Calculated properties

decomposition of AlH(CH3)2* to Al(CH3)2* + H* over Al/Ni-terminated NiAl(110) in the presence of coadsorbed CH3 (5.3 nm⁻²), slab area 0.94 × 10⁻¹⁴ cm² per cell
functional: r²SCAN+rVV10//rev-vdW-DF2
remark: the same calculation in rev-vdW-DF2 missed its lab check on clean surfaces' barriers
activation energy from the adsorbed reactant: 0.26 eV
transition-state energy relative to the separately adsorbed products: 0.31 eV
ETS relative to the gas-phase reactant: -2.01 eV
transition-state energy relative to that on the clean surface, both referenced to the gas phase: 0.03 eV

HfO2 [Pca21], C on O's site next to C on O's site, charge -2, at a 3-fold site of O and a 4-fold site of O, C1 symmetry, local vibrational mode: the highest of 2, mainly a stretch of C-C
functional: HSE06 at r²SCAN's lattice
remark: its lab check passed, but had no case like this
vibrational frequency in the harmonic approximation: 1014 cm^-1

H2F3⁻ attack on a Si(CH3)2(NH2)-NHSiH3 cluster representing SiCN with Si–N bond rupture in aqueous medium, 3 additional explicit water molecules, 1 M etchant, associative mechanism
functional: PBE0-D3(BJ)/SMD//B3LYP-D4
remark: this method missed its lab check; probably overstates the barrier, as another protonated group would leave first; ωB97M-V's Si-N barriers are far below those from measured etch rates
largest free energy barrier at 25 °C measured from the reactants or any preceding minimum: 48.9 kJ/mol
log10(k_Eyring/s⁻¹) per bond at 25 °C with 1 mol/L etchant: 4.2

the second intermediate in the aqueous cleavage of the Si-O bond of Si(NH2)(OH)2-OSiH3 (a cluster model of silicon oxynitride) by H3PO4 with H3O⁺, 3 further explicit waters, etchant at 1 mol/L, its parts already together, associative path; at this point: adduct
functional: B3LYP-D4/C-PCM
d(Si–O) for the bond to the leaving group: 1.706 Å

ordered Ga0.5Al0.5Sb [#115], zinc interstitial defect (Zn_i), chemically ordered alloy, elemental reservoirs (Δμi = 0 for all species)
functional: HSE06
remark: a lower state may be missing; not checked against measurements
formation energy with the Fermi level at midgap: 1.43 eV
stable charge state q at midgap EF: 1 e
formation energy E_f of the defect with charge +1 for a Fermi level at the top of the valence band: 0.89 eV
formation energy E_f of the defect with charge 0 for a Fermi level at the top of the valence band: 1.78 eV

bare a-Al2O3, surface Al atom (bonded to 3 O, and to C of the adsorbate; 0.3 Å below the adsorbate-free surface's top heavy atom) beside intact adsorbed CO, adsorbed at a surface density of 0.90 × 10¹⁴ per cm²
functional: HSE06 ΔSCF on r²SCAN+rVV10 geometries
remark: one small patch, and a learned potential made the glass
Al 2p3/2 chemical shift referenced to the substrate's own Al 2p3/2 line: -0.21 eV

wurtzite GaN [P63mc], As on N's site, charge +1, 1 unpaired electron
functional: PBEsol (partly with r²SCAN force constants) + T-matrix
remark: not checked against measurements; the defect's scattering is probably a little low; a charged defect's resonance can depend on the cell's size; leaves out scattering by the defect's spin or reorientation; rough, as its electronic state depends on the k-points; sensitive to a small gap between the defect's levels
lowest resonant phonon-scattering frequency, sharp or broad, from the scattering phase shifts: 3.0 THz

wurtzite BeO [#186], gallium-on-beryllium substitution (Ga_Be), q = -1, w/o free-carrier scattering, directional avg.
functional: PBEsol (partly with r²SCAN force constants) + T-matrix and Boltzmann transport
remark: the same calculation in r2SCAN missed its lab check on dopants that give free carriers; the defect's scattering is probably a little low
number density of defects degrading the 300 K lattice thermal conductivity by 10%: 3.5e+18 cm⁻³
number density of defects degrading the 300 K lattice thermal conductivity by 50%: 4e+19 cm⁻³

bare Ni(111), Cl atom (bonded to 3 Ni of the surface) of the adsorbed product of the step MoCl5 → MoCl4* + Cl*, coverage 1.20 per nm²
functional: RPBE ΔSCF on r²SCAN+rVV10 geometries
remark: its lab check passed, but had no case like this; the product may have lower forms
Cl 2p3/2 binding energy (referenced to the Fermi level, calibrated to one measured line): 198.48 eV

amorphous indium gallium oxide with an atomic In:Ga ratio of 1:2, O atom (bonded to 1 In and 2 Ga at 1.82 to 2.12 Å), non-defective cell, melt-quench realization 3
functional: LAK on r²SCAN geometries
remark: such values missed their lab check; a learned potential made the glass
oxygen-17 quadrupolar coupling C_Q: 3.76 MHz

clean (10-10)-oriented AlN surface, surface N atom (bonded to 3 Al, and to C of the adsorbate; 0.1 Å above the adsorbate-free surface's top heavy atom; one of 2 alike) beside reacted dicobalt hexacarbonyl tert-butylacetylene (rearranged), adsorbed at a surface density of 0.59 × 10¹⁴ per cm²
functional: r²SCAN+rVV10
remark: other products may be lower
shortest N–Al bond length: 1.96 Å
longest N–Al bond: 1.99 Å
N–C bond length to the adsorbate: 1.39 Å

β-CSi, indium-on-carbon substitution (In_C), q = +1, S = 2/2, without phonon–carrier scattering, n_def = 1×10²⁰ cm⁻³
functional: r²SCAN + T-matrix and Boltzmann transport
remark: this method missed its lab check on dopants that give free carriers; the defect's scattering is probably a little low; leaves out scattering by the defect's spin or reorientation; may not be converged in the phonon mesh; rough, as its electronic state depends on the k-points
lattice thermal conductivity at 300 K with defect scattering from force-constant changes only: 178 W/m·K

polar orthorhombic (Pca21) ZrO2 with Lu on 6.25% of the cation sites and compensating vacancies on 1.56% of the O sites, (111) film with εxx = εyy = 0% in the film plane, one Zr30Lu2O63 SQS supercell, homogeneous reversal, former spacer layers carrying the polarization afterwards and former polar layers acting as spacers
functional: LDA
remark: not checked against measurements
polarisation switching barrier: 31.4 meV per formula unit
reaction energy of polarization switching, E_final − E_initial, without dopant rearrangement: 14.9 meV per formula unit
half of the polarisation reversal 2P_s along the c-axis: 50.9 μC/cm²

aqueous conversion of [Ce(C3H2O4)2(H2O)4]⁻ (square antiprismatic, doublet, ligand bound by 4 carboxyl O) to [Ce(C3H2O4)2(H2O)3]⁻ (pentagonal bipyramidal, doublet, ligand bound by 4 carboxyl O), balanced by liquid water; ligand, in any protonation state: malonate
functional: LC-ωPBE-D3(BJ)/SMD//B3LYP-D4 with no outer waters
remark: not checked against measurements
standard-state Gibbs free energy change (25 °C): -1.2 kJ/mol

interstitial O in amorphous In-Zn oxide (In:Zn = 2:1), at a site where it rests at charge 0 as a peroxide ion, with O bonded to In at 2.16 Å, In at 2.36 Å, In at 2.43 Å, In at 2.57 Å, and O bonded to In at 2.20 Å, In at 2.31 Å
functional: HSE06 (relaxed in HSE06)
remark: a learned potential made the glass; not checked against measurements, and a related check on crystals missed; one site in one model; includes a lasting rearrangement of the glass
trap level Et − Ev (0/−2): 1.37 eV

surface reaction Al(CH3)2Cl* → Al(CH3)2* + Cl* over Al-terminated RuAl(100) with a preadsorbed Cl density of 5.6 per nm², slab area 1.07 × 10⁻¹⁴ cm² per cell
functional: harmonic transition-state theory on r²SCAN+rVV10//rev-vdW-DF2
remark: the same calculation in rev-vdW-DF2 missed its lab check on clean surfaces' barriers; the search may have missed a lower arrangement of the layer; only an estimate, as no saddle converged; may be too fast, as any rise to the separated fragments isn't counted
log10 of the forward rate constant in s⁻¹ at 200 °C: -0.5
log10 of the forward rate constant in s⁻¹ at 300 °C: 1.8
log10 of the forward rate constant in s⁻¹ at 400 °C: 3.5